Simulation summary

ScTa2Ir9 (space group P4/mmm, tetragonal); DFT-r2SCAN; reflectance (λ = 450 nm) 59 %; reflectance (λ = 550 nm) 53 %; reflectance (λ = 633 nm) 50 %; reflectance (λ = 650 nm) 49 %
La3Al2Ge2 (space group C2/m, monoclinic); DFT-r2SCAN; reflectance (λ = 450 nm) 45 %; reflectance (λ = 550 nm) 48 %; reflectance (λ = 633 nm) 50 %; reflectance (λ = 650 nm) 50 %
Ti3Ta2Nb7 (space group Immm, orthorhombic); DFT-r2SCAN; reflectance (λ = 450 nm) 50 %; reflectance (λ = 550 nm) 49 %; reflectance (λ = 633 nm) 57 %; reflectance (λ = 650 nm) 60 %
LaAu3Ga4 (space group P4/mmm, tetragonal); DFT-r2SCAN; reflectance (λ = 450 nm) 59 %; reflectance (λ = 550 nm) 62 %; reflectance (λ = 633 nm) 54 %; reflectance (λ = 650 nm) 55 %
Ti3PO (space group Cmcm); DFT-r2SCAN; reflectance (λ = 450 nm) 51 %; reflectance (λ = 550 nm) 57 %; reflectance (λ = 633 nm) 58 %; reflectance (λ = 650 nm) 58 %
Sc2Mg2Cu3 (space group R-3m, rhombohedral); DFT-r2SCAN; reflectance (λ = 450 nm) 41 %; reflectance (λ = 550 nm) 52 %; reflectance (λ = 633 nm) 58 %; reflectance (λ = 650 nm) 60 %
La6Mg5Ga (space group Cmmm, orthorhombic); DFT-r2SCAN; reflectance (λ = 450 nm) 58 %; reflectance (λ = 550 nm) 59 %; reflectance (λ = 633 nm) 62 %; reflectance (λ = 650 nm) 62 %
HfTi2AlN (space group P4/mmm, tetragonal); DFT-r2SCAN; reflectance (λ = 450 nm) 53 %; reflectance (λ = 550 nm) 52 %; reflectance (λ = 633 nm) 47 %; reflectance (λ = 650 nm) 45 %
Zr2PdN (space group Cmcm, orthorhombic); DFT-r2SCAN; reflectance (λ = 450 nm) 46 %; reflectance (λ = 550 nm) 53 %; reflectance (λ = 633 nm) 57 %; reflectance (λ = 650 nm) 57 %
Sc7Rh2Te2 (space group Imm2, orthorhombic); DFT-r2SCAN; reflectance (λ = 450 nm) 39 %; reflectance (λ = 550 nm) 38 %; reflectance (λ = 633 nm) 45 %; reflectance (λ = 650 nm) 45 %
Mn9Co7 (space group Pm-3m); DFT-r2SCAN; reflectance (λ = 450 nm) 53 %; reflectance (λ = 550 nm) 50 %; reflectance (λ = 633 nm) 48 %; reflectance (λ = 650 nm) 48 %
Y2Co2Ga (space group Immm, orthorhombic); DFT-r2SCAN; reflectance (λ = 450 nm) 50 %; reflectance (λ = 550 nm) 52 %; reflectance (λ = 633 nm) 54 %; reflectance (λ = 650 nm) 54 %